Simulation summary

PBE+D3(BJ) run on (0001) beta-tin(IV) nitride surface (P6₃/m, hexagonal), 5.2 Å film (remark: doubtful: it includes the strain energy of another functional's geometry) finished: surface energy = 1.77 J/m2
GGA-PBE run on (11-20) NbSc surface (P-6m2, hexagonal), 7.7 Å film finished: work function = 3.14 eV
GGA-PBE run on AgNa₅Li₂O₄ (C2/m, monoclinic) finished: mean distance from Ag to its 2 nearest neighbours = 2.032 Å, mean distance from Na to its 2 nearest neighbours = 2.242 Å
GGA-PBE run on In2Hf2O7 (C2/m), (010) surface, 13.5 Å film finished: ionization energy = 7.00 eV